DFT results

La3Ir7Pt2 (C2/m), Ce substituting for La (16-fold site), 1 in 9 by DFT-r2SCAN -> cell length a 9.312 Å, b lattice parameter 5.378 Å, c lattice constant 9.409 Å, average distance from the dopant site to its 16 nearest neighbors 3.232 Å, change in average atomic volume -0.428 %
W-Mo-Ru-Co compound WMoRu$_5$Co (Amm2, No. 38), gallium-for-cobalt substitution ($\mathrm{Ga_{Co}}$), 1 in 4 by PET-OMat-S (machine-learned potential) -> substitution energy E$_{sub}$ -0.21 eV
ordered Cd$_{0.125}$Zn$_{0.875}$S$_{0.75}$Te$_{0.25}$ (Cm, No. 8), neutral cadmium interstitial ($\mathrm{Cd_{i}}$), 32-atom cell by DFT-r2SCAN -> largest host-atom relaxation distance 0.373 Å
calcium tantalum platinum silicide Ca$_2$TaPt$_3$Si$_4$ (P$\bar{4}$m2, No. 115), neutral silicon vacancy ($\mathrm{V_{Si}}$) (site 2 of 3), 40-atom cell, from the pure elements by TM (remark: doubtful: it includes the strain energy of another functional's geometry) -> formation enthalpy 1.84 eV
Ti-Ir-Al compound TiIr$_4$Al$_5$ (P4/mmm, No. 123), (110) slab, 6.2 Å film by DFT-PBEsol -> surface energy per unit area 2.21 J/m^2
Fe2HfF8 (I-42m), (110) surface, 7.0 Å film by SOGGA (remark: doubtful: it includes the strain energy of another functional's geometry) -> surface energy per unit area 0.59 J/m^2
Fe-Ni-Ga compound Fe$_2$NiGa (I4/mmm, No. 139), (100) slab, 6.9 Å film by BEEF-vdW -> magnetization M 1.30 μB/atom
ordered In$_{0.75}$Al$_{0.25}$P$_{0.25}$As$_{0.75}$ (Pmm2, No. 25) by DFT-PBEsol -> calculated width of the largest electronic gap close to E$_F$ 0.254 eV, calculated energy gap between occupied and unoccupied states 0.254 eV